Q: What does DFT (r2SCAN) give for TaCoSi (Pnma, #62)?
A: The adsorption energy of H2O by r2SCAN is -1.11 eV, the adsorption energy of NH3 by r2SCAN is -1.46 eV and the adsorption energy of H2O less that of NH3 by r2SCAN is 0.347 eV.

Q: What does hybrid DFT (HSE06) give for CsCuTe3 (C2/c, #15)?
A: The formation energy is -0.47 eV/atom.